(101) face of α-cristobalite (SiO₂) bearing 4.9 single silanols (≡Si–OH) per square nanometre, reaction O-SiH2(NEt2)* + H2O2 → O-SiH2(OOH)* + HNEt2 (co-reactant's ligand exchange; following O-H* + SiH2(NEt2)2 → O-SiH2(NEt2)* + HNEt2; the grafted Si is bonded to one O of the surface), 1.63 nm² cell | transition-state theory on rev-vdW-DF2//r²SCAN+rVV10 (remark: r2SCAN+rVV10 missed its lab check on barriers; other bonds change too) | lg(r/s⁻¹) per vacant site for reaction from the gas phase at 100 °C and 1 Torr: 4.4 | lg(r/s⁻¹) per vacant site for reaction from the gas phase at 200 °C and 1 Torr: 3.8 | lg(r/s⁻¹) per vacant site for reaction from the gas phase at 300 °C and 1 Torr: 3.4 | lg(r/s⁻¹) per vacant site for reaction from the gas phase at 400 °C and 1 Torr: 3.1 | base-10 logarithm of the forward reaction rate constant (s⁻¹) from the adsorbed complex at 100 °C: 8.8 | base-10 logarithm of the forward reaction rate constant (s⁻¹) from the adsorbed complex at 200 °C: 9.6
Ge(100)-(2×1), with one H on each dimer atom, etch step (*Ge)2Ge(OH)2 + HF(g) → (*Ge)GeF(OH)2 + *GeH (HF breaking the Ge-Ge back bond; once the site has reacted with 1 H2O), 1.28 nm² cell | transition-state theory on HSE06-D3(BJ)//r²SCAN+rVV10 with a ωB97M-V cluster correction (remark: r2SCAN+rVV10 missed its lab check on barriers) | log10 of the rate of passage through the TS in s⁻¹ per free site from the gas-phase reactant at 1 Torr and 25 °C: -22.8 | log10 of the rate of passage through the TS in s⁻¹ per free site from the gas-phase reactant at 1 Torr and 250 °C: -11.8 | log10 of the rate of passage through the TS in s⁻¹ per free site from the gas-phase reactant at 1 Torr and 600 °C: -5.9 | log10 k (k in s⁻¹, reaction from the adsorbed state, 25 °C): -20.4 | log10 k (k in s⁻¹, reaction from the adsorbed state, 250 °C): -6.0 | log10 k (k in s⁻¹, reaction from the adsorbed state, 600 °C): 1.8